Relaxed structures from a DFT study of an ordered monolayer of the carboxylic acid C12H24O3 (R-COOH → RCOO* + ½ H2, R = 11-hydroxyundecyl) on bare Ta(110)

They can include metastable forms, forms that only their symmetry keeps from distorting, and reference structures, such as a clean host or a free molecule. Many lattices were held, and may come from another functional. Learned potentials proposed many of the starting structures, and made any amorphous part.

A slab (24 C, 46 H, 6 O and 28 Ta atoms), relaxed in rev-vdW-DF2 with the first 14 atoms held:
104
Lattice="0 8.0679 0 -6.6556 2.6893 0 0 0 42" pbc="T T F"
Ta -1.902 1.345 1
Ta -5.705 4.034 1
Ta -2.852 4.034 1
Ta 0 4.034 1
Ta -3.803 6.723 1
Ta -0.951 6.723 1
Ta -4.754 9.412 1
Ta 0 0 3.329
Ta -3.803 2.689 3.329
Ta -0.951 2.689 3.329
Ta -4.754 5.379 3.329
Ta -1.902 5.379 3.329
Ta -5.705 8.068 3.329
Ta -2.852 8.068 3.329
Ta -1.893 1.356 5.595
Ta -5.71 4.03 5.641
Ta -0.958 6.685 5.635
Ta -2.853 4.049 5.678
Ta -6.647 6.729 5.651
Ta -3.821 6.733 5.702
Ta -4.737 9.41 5.655
Ta -3.798 2.725 7.903
Ta -1.013 2.692 7.888
Ta -2.779 8.188 7.936
Ta -6.557 10.592 7.877
Ta -4.865 5.301 8.039
Ta -1.912 5.407 8.004
Ta -5.632 7.976 8.029
O -0.98 1.027 9.294
O -5.312 3.561 9.397
O -2.66 6.668 9.511
C -6.443 4.447 9.681
O -4.969 6.736 9.67
C -3.79 7.457 9.839
H -1.915 2.842 10.87
H -0.702 4.12 10.867
H -5.528 9.195 10.871
C -6.535 4.832 11.139
C -3.676 8.116 11.204
H -2.916 8.915 11.151
C -0.985 3.177 11.372
H -5.56 5.223 11.472
H -0.088 1.217 11.712
C -5.014 8.662 11.701
H -3.292 7.357 11.916
H -5.668 7.813 11.965
H -3.226 4.327 12.371
H -4.449 2.495 12.566
H -1.928 5.503 12.588
H -0.338 7.44 12.749
C -1.304 3.449 12.839
C -4.9 9.607 12.896
C -2.342 4.562 12.998
H -1.678 2.522 13.315
H -0.379 3.725 13.385
C -6.262 9.866 13.541
H -4.21 9.183 13.654
H -4.673 5.719 13.965
H -6.633 8.922 13.985
H -5.927 3.845 14.161
H -3.35 6.854 14.268
C -2.784 4.773 14.444
H -1.723 8.674 14.449
C -6.265 2.89 14.608
C -3.797 5.905 14.62
H -3.218 3.83 14.832
H -1.896 4.98 15.073
C -0.984 8.461 15.247
H -5.522 2.641 15.392
H -6.164 7.007 15.599
H -1.307 7.51 15.711
H -0.753 2.466 15.824
H -4.842 8.148 15.874
H -3.175 1.789 16.102
C -4.269 6.073 16.064
C -5.283 7.201 16.242
C -1.044 1.506 16.293
H -4.711 5.122 16.417
H -3.392 6.268 16.715
C -2.434 1.638 16.913
H -0.305 1.311 17.093
H -0.967 5.71 17.242
H -2.273 3.734 17.449
H -2.696 8.753 17.409
H -6.235 9.481 17.413
H -4.688 3.042 17.582
C -5.745 7.396 17.688
C -0.051 5.887 17.837
C -2.573 2.779 17.922
H -6.218 6.465 18.054
H -4.856 7.565 18.328
C -4.007 2.887 18.439
H -1.875 2.611 18.766
H -4.299 1.933 18.913
H -3.934 4.985 18.987
C -0.445 6.186 19.282
C -4.232 4.014 19.426
O -1.14 7.432 19.416
H -0.459 8.14 19.462
O -5.647 4.039 19.748
H -1.122 5.402 19.664
H -6.197 8.868 19.925
H -3.641 3.852 20.347
H -5.805 4.723 20.423

A slab (24 C, 46 H, 6 O and 28 Ta atoms), relaxed in rev-vdW-DF2 with the first 14 atoms held:
104
Lattice="0 8.0679 0 -6.6556 2.6893 0 0 0 42" pbc="T T F"
Ta -1.902 1.345 1
Ta -5.705 4.034 1
Ta -2.852 4.034 1
Ta 0 4.034 1
Ta -3.803 6.723 1
Ta -0.951 6.723 1
Ta -4.754 9.412 1
Ta 0 0 3.329
Ta -3.803 2.689 3.329
Ta -0.951 2.689 3.329
Ta -4.754 5.379 3.329
Ta -1.902 5.379 3.329
Ta -5.705 8.068 3.329
Ta -2.852 8.068 3.329
Ta -1.927 1.339 5.634
Ta -4.784 9.415 5.607
Ta -5.711 4.044 5.666
Ta -2.825 4.071 5.661
Ta -6.645 6.719 5.663
Ta -3.815 6.725 5.683
Ta -0.97 6.716 5.65
Ta -0.965 2.596 7.882
Ta -3.873 2.756 7.921
Ta -0.064 8.073 7.898
Ta -1.852 5.339 8.048
Ta -4.771 5.422 7.985
Ta -5.687 8.12 7.991
Ta -2.809 8.055 8.002
O -5.36 9.786 9.331
O -1.4 3.837 9.552
O -5.712 6.653 9.558
O -3.124 9.324 9.604
C -0.285 4.648 9.807
C -4.118 2.155 9.964
H -2.261 6.212 10.615
H -6.189 3.382 11.134
C -0.36 5.308 11.169
H -6.337 8.862 11.185
H -4.895 4.57 11.278
C -4.224 2.517 11.411
C -1.784 5.755 11.515
H -3.215 2.829 11.737
C -5.256 3.608 11.689
H -2.399 4.871 11.762
H -6.651 7.279 11.926
H -4.471 9.667 11.986
H -3.915 7.296 12.301
H -1.408 7.728 12.307
C -1.845 6.77 12.652
H -0.83 2.018 12.754
H -6.16 5.829 13.082
C -5.589 3.76 13.172
C -3.269 7.007 13.155
C -6.606 4.873 13.411
H -3.677 6.051 13.538
H -1.215 6.426 13.496
H -5.982 2.802 13.564
H -4.664 3.97 13.746
H -2.989 9.034 13.859
H -5.458 8.501 14.018
C -3.351 8.065 14.253
H -2.318 3.244 14.375
H -1.012 4.401 14.663
C -4.753 8.241 14.833
C -0.419 2.33 14.856
C -1.446 3.45 15.029
H -2.655 7.791 15.071
H -0.85 1.374 15.208
H -5.103 7.272 15.239
H -4.482 2.206 15.517
H -6.2 5.219 15.506
H -0.279 7.044 15.691
C -4.829 9.306 15.927
H -3.837 4.522 15.964
H -2.536 5.696 16.204
C -1.927 3.638 16.468
C -6.231 9.472 16.508
C -2.961 4.754 16.603
H -4.126 9.052 16.745
H -2.359 2.691 16.842
H -6.573 8.507 16.924
H -1.062 3.865 17.121
H -5.914 3.426 17.207
H -1.742 8.328 17.256
H -5.401 5.784 17.576
H -4.116 7.005 17.601
C -6.311 10.538 17.6
C -3.438 4.991 18.037
C -4.488 6.101 18.113
C -1.083 8.062 18.104
H -3.856 4.05 18.444
H -5.652 10.24 18.437
H -1.474 7.119 18.525
H -2.567 5.244 18.671
H -0.806 2.043 18.75
C -1.192 1.086 19.15
O -2.583 1.224 19.513
C -4.873 6.48 19.531
O -5.999 7.385 19.464
H -0.588 0.822 20.043
H -2.694 2.07 19.985
H -4.02 6.97 20.033
H -5.154 5.575 20.108
H -6.02 7.909 20.284

A slab (24 C, 46 H, 6 O and 28 Ta atoms), relaxed in rev-vdW-DF2 with the first 14 atoms held:
104
Lattice="-9.5081 2.6893 0 -0.9508 -5.3786 0 0 0 42" pbc="T T F"
Ta -2.852 -4.034 1
Ta -9.508 -1.345 1
Ta -6.656 -1.345 1
Ta -3.803 -1.345 1
Ta -0.951 -1.345 1
Ta -7.606 1.345 1
Ta -4.754 1.345 1
Ta -7.606 -2.689 3.329
Ta -4.754 -2.689 3.329
Ta -1.902 -2.689 3.329
Ta -8.557 0 3.329
Ta -5.705 0 3.329
Ta -2.852 0 3.329
Ta 0 0 3.329
Ta -9.518 -1.353 5.604
Ta -3.797 -1.374 5.613
Ta -6.648 -1.316 5.599
Ta -2.854 -4.048 5.678
Ta -0.95 -1.344 5.691
Ta -4.749 1.334 5.695
Ta -7.614 1.357 5.672
Ta -7.508 -2.593 7.916
Ta -8.661 -0.055 7.909
Ta -2.932 -0.1 7.932
Ta -1.97 -2.795 7.993
Ta -10.313 -2.675 8.023
Ta -4.69 -2.627 7.961
Ta -5.854 -0.051 7.99
O -2.379 -4.586 9.315
O -4.6 -4.089 9.472
O -6.538 1.308 9.477
O -8.876 1.245 9.579
C -3.32 -3.536 9.758
C -7.722 2.025 9.787
H -7.159 -1.249 10.627
H -1.129 -2.488 11.049
C -3.178 -3.22 11.224
C -8.631 -2.733 11.172
H -9.517 -2.079 11.269
H -2.346 -1.233 11.299
H -4.149 -2.802 11.548
H -6.494 -2.647 11.472
C -7.352 -1.949 11.466
C -2.058 -2.257 11.605
H -3.059 -4.187 11.755
H -7.8 1.825 11.909
H -5.863 0.255 12.149
H -8.237 -0.435 12.732
C -7.391 -1.152 12.768
H -0.207 -0.827 12.933
C -6.087 -0.388 13.023
C -1.776 -2.306 13.11
H -5.247 -1.11 13.088
H -1.199 -3.223 13.339
H -7.599 -1.825 13.624
C -1.027 -1.08 13.629
H -1.711 -0.208 13.618
H -5.543 -3.503 13.698
H -2.729 -2.409 13.664
H -6.954 1.188 14.226
C -6.119 0.462 14.294
H -3.976 0.5 14.622
C -4.817 1.22 14.563
H -9.589 -2.254 14.882
C -0.457 -1.266 15.034
H -9.193 0.631 15.009
H -6.355 -0.184 15.164
H -4.289 -1.897 15.259
C -10.316 -2.672 15.608
H -1.604 -4.597 15.71
H -1.248 -1.64 15.711
C -5.811 -3.318 15.841
H -6.653 -2.6 15.775
C -4.516 -2.554 16.121
H -3.673 -3.267 16.198
H -5.094 1.403 16.702
H -8.418 -1.077 16.758
H -3.051 -0.285 16.766
H -7.856 1.774 16.837
C -9.623 -2.865 16.955
H -5.424 -1.004 17.327
C -4.569 -1.706 17.393
C -9.059 -1.564 17.521
C -3.278 -0.923 17.641
H -9.894 -0.861 17.711
H -9.387 2.082 17.68
H -2.432 -1.625 17.752
H -4.771 -2.363 18.26
H -7.395 -2.425 18.592
H -7.182 0.115 18.556
C -8.248 -1.748 18.804
H -4.222 0.644 18.796
C -3.349 -0.04 18.872
O -3.081 -4.655 18.954
C -7.72 -0.426 19.361
H -8.867 -2.256 19.568
H -8.565 0.223 19.658
H -3.039 -4.229 19.829
H -3.486 -0.652 19.784
H -5.931 -1.255 20.254
H -6 1.194 20.291
C -6.778 -0.597 20.544
O -6.288 0.654 21.052
H -7.291 -1.079 21.392
